First-principles data

At the r2SCAN meta-GGA level, a neutral Sr interstitial in SrZr2Pt2 [I4/mmm] (25-atom cell) (remark: doubtful: the average over energy may be far from the value at the Fermi level itself, and can even change the other way) shows a density of electronic states g(E) within roughly 0.4 eV on either side of the Fermi level of 0.560 states/eV per atom. At the BLYP level, Pt_Sb⁰ (next to 2 Ni, 1 Pt and 1 Sb) in monoclinic PtNiSb4 [P2/m] (24-atom cell) shows a density of electronic states g(E) within roughly 0.4 eV on either side of the Fermi level of 0.399 states/eV per atom. According to r2SCAN+D3(BJ), monoclinic Hf4TaSe10 [C2/m] has a density of electronic states g(E) within roughly 0.4 eV on either side of the Fermi level of 0.262 states/eV per atom. At the rev-vdW-DF2 level, Zr_V in tetragonal V2Cr3 [I4/mmm] (1 in 10) shows a density of electronic states g(E) within roughly 0.4 eV on either side of the Fermi level of 0.873 states/eV per atom. At the WC level, V_Ge⁰ in orthorhombic Cu2ZnGeS2Te2 [Fmm2] (32-atom cell) shows a density of electronic states g(E) within roughly 0.4 eV on either side of the Fermi level of 0.363 states/eV per atom. According to HSE06 hybrid DFT, In_Ge (site 4 of 12) in monoclinic ordered Sn0.125Ge0.75Si0.125 [Cm] (1 in 36) has a density of electronic states g(E) within roughly 0.4 eV on either side of the Fermi level of 0.082 states/eV per atom. At the r2SCAN+SOC level, Au_Ag in cubic Ca2AgIn [Fm-3m] (1 in 8) shows a density of electronic states g(E) within roughly 0.4 eV on either side of the Fermi level of 0.585 states/eV per atom. According to DFT (PBEsol), Ba2YPd3Sb4 [C222] has a density of electronic states g(E) within roughly 0.4 eV on either side of the Fermi level of 0.378 states/eV per atom. At the r2SCAN+D3(BJ) level, Cu_Ag in monoclinic Ca2Pd2Ag [C2/m] (1 in 6) shows a density of electronic states g(E) within roughly 0.4 eV on either side of the Fermi level of 0.326 states/eV per atom. At the r2SCAN meta-GGA level, rhombohedral Al3B4N6As [R3m] shows a density of electronic states g(E) within roughly 0.4 eV on either side of the Fermi level of 0.052 states/eV per atom. At the DFT-LDA level, Al_Pt in fluorite-type PtSn2 [Fm-3m] (1 in 8) (remark: doubtful) shows a density of electronic states g(E) within roughly 0.4 eV on either side of the Fermi level of 0.443 states/eV per atom. According to DFT (PBEsol), Zn_Ni in tetragonal BaVNiAs2 [I-4m2] (1 in 5) has a density of electronic states g(E) within roughly 0.4 eV on either side of the Fermi level of 0.600 states/eV per atom, a spin polarization near the Fermi level of 32.91 %, a net spin magnetic moment per cell of 6.391 μB and a largest single-site spin moment (m_max) of 1.226 μB. According to HISS, Zn substituting for Ge (6-fold site) in Ta10Ge7 [P-31m] (1 in 14) has a density of electronic states g(E) within roughly 0.4 eV on either side of the Fermi level of 0.350 states/eV per atom. At the vdW-DF-cx level, Bi substituting for Pd (4-fold site) in Co3Pd2CuSe8 [R3m] (1 in 4) shows a density of electronic states g(E) within roughly 0.4 eV on either side of the Fermi level of 0.560 states/eV per atom. According to BEEF-vdW, Nb6MoSn [Pm-3] has a density of electronic states g(E) within roughly 0.4 eV on either side of the Fermi level of 0.768 states/eV per atom. At the r2SCAN meta-GGA level, tetragonal Sc2SbO2 [I4/mmm] shows a density of electronic states g(E) within roughly 0.4 eV on either side of the Fermi level of 0.119 states/eV per atom. According to HSE06 hybrid DFT, Bi substituting for Cu in Ba2CuO3 [Immm] (11.1% Bi) (remark: doubtful: the cells may differ in a second way, such as a distortion that only some of them made, so their differences needn't come from the stated change) has a density of electronic states g(E) within roughly 0.4 eV on either side of the Fermi level of 0.116 states/eV per atom. According to BEEF-vdW, tetragonal Ta5MoCo4 [P4/mmm] has a density of electronic states g(E) within roughly 0.4 eV on either side of the Fermi level of 1.139 states/eV per atom. According to DFT-LDA, monoclinic Ti3VC3N [Cm] has a density of electronic states g(E) within roughly 0.4 eV on either side of the Fermi level of 0.341 states/eV per atom. According to r2SCAN meta-GGA, monoclinic Hf4Zr2MnZn5 [Cm] has a density of electronic states g(E) within roughly 0.4 eV on either side of the Fermi level of 0.459 states/eV per atom and an energy relative to the composition-weighted average of Zr6MnZn5 and Hf6MnZn5 in their Immm forms of 1.850 meV/atom. According to DFT (PBEsol), monoclinic LaYGe3 [C2/c] has a density of electronic states g(E) within roughly 0.4 eV on either side of the Fermi level of 0.517 states/eV per atom. According to r2SCAN+rVV10, cubic SrPdP [P2_13] has a density of electronic states g(E) within roughly 0.4 eV on either side of the Fermi level of 0.367 states/eV per atom. At the HSEsol level, cubic Sb5Se8 [F-43m] shows a density of electronic states g(E) within roughly 0.4 eV on either side of the Fermi level of 0.192 states/eV per atom. At the HSE06 hybrid DFT level, Rh4Cu2B3 [Amm2] shows a density of electronic states g(E) within roughly 0.4 eV on either side of the Fermi level of 0.221 states/eV per atom.